## InAl2Sb3 (11-20) (P3m1), 6.6 Å thick film
DFT (PBE) results
remark: doubtful: it includes the strain energy of another functional's geometry
E_surf: 0.46 J m-2

## Mo2As2O (0001) (R-3m), 12.6 Å thick film
DFT (PBE) results
E_vac − E_F: 4.53 eV

## ZrSi, (010) film, about 10 Å thick, with Pd for the outermost Zr
revPBE results
N(E) within ~0.2 eV of E_F: 0.445 states/eV per atom

## KCuNb2O6 (R32), neutral potassium-site vacancy, supercell of 40 atoms
DFT (PBE) results
remark: doubtful: the moment doesn't fit the electron count, so bands are partly filled on this k-mesh
net μ_spin per cell: 0.517 μ_B
max. atomic spin moment m_s: 0.182 μ_B

## NaLi2TlTe3 (P4/mmm)
DFT (PBE) results
V/N: 32.8 Å³/atom

## Mg2GeSiN4 (I-4)
revTPSS results
calculated max. energy gap near E_F: 3.432 eV
calculated HOMO-LUMO gap: 3.432 eV

## Ti4CN3 (R-3m), oxygen atom occupying a nitrogen lattice site (site 2 of 2), 8.33% O-doped
DFT (PBE) results
N(E) within ~0.4 eV of E_F: 0.379 states/eV per atom

## β-FeB (001), 7.9 Å thick film
DFT (PBE) results
remark: doubtful: it includes the strain energy of another functional's geometry
E_surf: 2.78 J m-2

## Ga2AlN2P (Cm), silicon atom occupying a gallium lattice site (site 2 of 4), 1 of 8 replaced
DFT (LDA) results
calculated HOMO-LUMO gap: 0.000 eV

## E-phase TiNiSi (001), 10.4 Å thick film
DFT (LDA) results
N(E) within ~0.2 eV of E_F: 0.831 states/eV per atom

## TaNb3As2P2 (Cm), S substituting for P (next to 6 Nb), 25% S
DFT (PBEsol) results
lattice parameter a: 11.95 Å
length of lattice vector b: 3.346 Å
c lattice constant: 6.789 Å
doped-site bond distance d_avg, averaged over the 6 nearest neighbours: 2.525 Å
volumetric strain based on volume per atom: -0.328 %

## TaMo4 (0001) (R-3m), 4.6 Å thick film
SCAN results
N(E) within ~0.2 eV of E_F: 1.186 states/eV per atom

## Mo3Sn (0001) (P63/mmc), 4.7 Å thick film
PW91 results
N(E) within ~0.2 eV of E_F: 0.784 states/eV per atom

## Rh2O3 (R-3c)
DFT (PBE) results
V/N: 10.8 Å³/atom

## InSe (P-1)
PBE+D3(BJ) results
V/N: 25.7 Å³/atom

## GaAlO3 (R32), cerium atom occupying an aluminum lattice site, 1 of 8 replaced
DFT (PBE) results
lattice parameter a: 5.041 Å
c lattice constant: 13.46 Å
doped-site bond distance d_avg, averaged over the 6 nearest neighbours: 2.331 Å
volumetric strain based on volume per atom: 4.814 %

## NaH (I4/mmm), under +1% of biaxial strain in the (001) plane
HSE06@PBE results
calculated max. energy gap near E_F: 4.769 eV
calculated HOMO-LUMO gap: 4.769 eV

## NbWS4, sheet
DFT (PBEsol) results
E_vac − E_F: 5.94 eV

## HfSn2S5Se (P3m1), antimony atom occupying a sulfur lattice site (site 1 of 5), 5% Sb-doped
hybrid DFT (HSE06) results
remark: doubtful
net μ_spin per cell: 0.000 μ_B
max. atomic spin moment m_s: 0.000 μ_B

## Co2FeAl (110) (P4/mmm), 8.1 Å thick film
DFT (PBEsol) results
E_vac − E_F: 4.65 eV

## ordered Mg0.25Zn0.75O (Amm2), neutral antisite magnesium on the zinc sublattice (site 1 of 2), supercell of 32 atoms
DFT (r2SCAN) results
mean outward relaxation of the nearest neighbours around the defect: -0.017 Å
largest displacement of a host atom: 0.018 Å

## Ga3AlN3As (P3m1), neutral gallium-site vacancy (next to 3 N), supercell of 32 atoms
DFT (PBEsol) results
mean outward relaxation of the nearest neighbours around the defect: -0.064 Å
largest displacement of a host atom: 2.154 Å

## Zr3SiO8 (P-43m)
DFT (r2SCAN) results
calculated band-gap energy: 4.39 eV

## Pb3C2Ge (11-20) (P3m1), 8.0 Å thick film
DFT (r2SCAN) results
VBM depth below vacuum: 4.32 eV

## zinc-blende MgO
r2SCAN+D4 results
remark: doubtful: it includes the strain energy of another functional's geometry
E_f: -2.92 eV per atom
experiment: MgO (Fm-3m): formation enthalpy -601.7 kJ/mol, or -3.1181 eV/atom (298 K, coarse-crystalline)

## NbVW2 (P2/m), Re substituting for W (next to 4 V and 4 W), 25% Re
DFT (PBE) results
lattice parameter a: 5.230 Å
length of lattice vector b: 4.468 Å
c lattice constant: 5.464 Å
doped-site bond distance d_avg, averaged over the 8 nearest neighbours: 2.731 Å
volumetric strain based on volume per atom: -1.129 %

## rutile-type CoF2, neutral cobalt-site vacancy, biaxial ε_∥ = -1.6% on (001), 24 atoms/cell
PW91 results
net μ_spin per cell: 23 μ_B
max. atomic spin moment m_s: 2.939 μ_B

## Ga6P5N (P31m)
DFT (PBE) results
harmonic average of the effective mass of holes over crystal directions: 0.244 mₑ
isotropic shear modulus μ (Hill approximation): 54.94 GPa
E_VRH: 135.9 GPa
highest zone-center phonon frequency of the computed cell: 519.7 cm^-1
ΔE_mix vs. P3m1 GaP and P3m1 GaN: 64.73 meV atom⁻¹
ν_H: 0.237

## Zr2CS MAX phase (P63/mmc)
LDA+SOC results
remark: doubtful: the average over energy may be far from the value at the Fermi level itself, and can even change the other way
N(E) within ~0.4 eV of E_F: 0.240 states/eV per atom

## MoW3P4Br4, 2D slab
PW91 results
remark: doubtful
EA: 3.02 eV

## β-RuP4 (001), 4.6 Å thick film
DFT (PBE) results
remark: doubtful: it includes the strain energy of another functional's geometry
E_surf: 1.37 J m-2

## NbTi3Si4 (Pmmm), neutral niobium-site vacancy, 32-atom supercell, elemental reference states
DFT (PBE) results
defect formation enthalpy ΔH_f: 1.50 eV